{"compound": "Na2CuCoF6", "space_group": "P1, no. 1", "method": "r2SCAN meta-GGA", "energy of bipolar splitting [eV]": 0.33}